Computed values

When monoclinic ScTa5 in Cm, #8 (P = 1 GPa) is calculated with r²SCAN, the cell volume per atom is 18.8 Å³/atom. We ran B1WC on trigonal BaRhO6Br in P312, #149 (lattice parameters set to BaRhO6I values) and found that its calculated bandgap energy is 1.60 eV. We ran rVV10 on monoclinic C18H8N4O2 in C2/m, #12 (uniaxial ε_[100] = +2%, ε⊥ = 0) (remark: doubtful) and found that its harmonic mean of the directional hole effective masses is 1.865 m₀. When trigonal Cr2BiTe6 in P-31m, #162 (alternating spin-up and spin-down (0001) planes) is calculated with HSE06, the largest on-site spin moment is 3.347 Bohr magnetons.